DFT results

| Crystal | System | Theory | Remark | Shortest edge length of the pseudo-cubic unit cell [Å] | Intermediate axis length of the pseudocubic unit cell [Å] | Longest pseudocubic axis [Å] |
|---|---|---|---|---|---|---|
| ZrO₂ (Pca2₁) doped with Ce at 12.5% of the cation sublattice | clamped to the polar phase's (111) plane at +2% biaxial strain, in its own lowest orientation, one quasi-random Zr28Ce4O64 cell | r²SCAN+rVV10 | not checked against measurements | 5.156 | 5.175 | 5.351 |